{"formula": "ZrP2O6F2", "sg": "No. 164", "case": "biaxial ε∥ = +1%, (0001) plane", "xc": "rVV10", "lowest optical phonon at the zone centre (negative if imaginary) [cm⁻¹]": 41.69}